{"formula": "VFe4AlSi2", "sg": "R-3m, rhombohedral", "case": "R-3m ordering, 50% unlike pairs", "xc": "PBEsol", "cell volume per atom [Å^3/atom]": 11}